Simulation summary

Formula & Case & Theory & Remark & Result \\
\hline
HCO adsorbed on the Rh(211) surface with 1.7 preadsorbed acetylacetonate ligands per nm² & 1.78 nm² cell, acac: acetylacetonate & rev-vdW-DF2 & this method missed its lab check on clean surfaces & E$_{form}$ (ref. CH$_{4}$(g), H$_{2}$O(g), H$_{2}$(g)) 0.99 eV \\
CH3CC adsorbed on Al/Rh-terminated RhAl(110) precovered with 15.8 Al per nm² & 1.01 nm² cell & rev-vdW-DF2 & this method missed its lab check on clean surfaces; the surface itself rearranges & energy of formation from CH$_{4}$(g) and H$_{2}$(g) 3.81 eV; ΔE$_{ads}$ relative to the clean surface (positive = weaker adsorption) 0.36 eV \\
AlCl2 adsorbed on Al-terminated Ni2Al3(10-11) & - & optB88-vdW//rev-vdW-DF2 & the same calculation in rev-vdW-DF2 missed its lab check & formation energy (reference species: Al(s), HCl(g), H$_{2}$(g)) -3.68 eV \\
atomic C adsorbed on Al/Co-terminated CoAl(110) precovered with 6.6 Al(CH$_{3}$) per nm² & 0.91 nm² cell & optB88-vdW//rev-vdW-DF2 & the same calculation in rev-vdW-DF2 missed its lab check on clean surfaces & energy of formation from CH$_{4}$(g) and H$_{2}$(g) 2.07 eV; ΔE$_{ads}$ relative to the clean surface (positive = weaker adsorption) 0.56 eV \\
HCO adsorbed on Mo(110) precovered with 10.7 CO per nm² & 1.12 nm² cell & RPBE//rev-vdW-DF2 & the same calculation in rev-vdW-DF2 missed its lab check on clean surfaces & E$_{form}$ (ref. CH$_{4}$(g), H$_{2}$O(g), H$_{2}$(g)) 2.62 eV; ΔE$_{ads}$ relative to the clean surface (positive = weaker adsorption) 1.67 eV \\
HCO on C$_{2}$H$_{5}$-precovered Ru(0001) (5.9 C$_{2}$H$_{5}$/nm²) & 1.02 nm² cell & optB88-vdW//rev-vdW-DF2 & the same calculation in rev-vdW-DF2 missed its lab check on clean surfaces; the layer rearranges into a higher form than its reference, and a lower one may exist; an adsorbed state may be short-lived & E$_{form}$ (ref. CH$_{4}$(g), H$_{2}$O(g), H$_{2}$(g)) 1.66 eV; ΔE$_{ads}$ relative to the clean surface (positive = weaker adsorption) 0.53 eV \\
SiH$_{2}$I on TaSi$_{2}$(10$\bar{1}$2) with Si termination and an I precoverage of 6.5 per nm² & 1.53 nm² cell & RPBE//rev-vdW-DF2 & the same calculation in rev-vdW-DF2 missed its lab check on clean surfaces; the surface itself rearranges; the layer rearranges into a higher form than its reference, and a lower one may exist; the search may have missed a lower arrangement of the layer & E$_{form}$ (ref. SiH$_{4}$(g), HI(g), H$_{2}$(g)) 1.03 eV; ΔE$_{ads}$ relative to the clean surface (positive = weaker adsorption) 2.01 eV \\
interstitial H near the interface of amorphous Al2O3 on monolayer MoS2 & 0.4 Å into the monolayer MoS2 from interface 2, bonded to 1 O at charge +1, bonded to 1 Al at charge -1, Fermi level at the VBM of monolayer MoS2, against H2 molecules & HISS & one site in one model; not converged with the cell's size; its depth differs with its charge; not checked against measurements & formation energy, charge state -1 2.09 eV \\